DFT results

orthorhombic Ge1 Ni1 Sc1 (Pnma, #62) / r2SCAN+rVV10 / net magnetization 0.00 Bohr magnetons per atom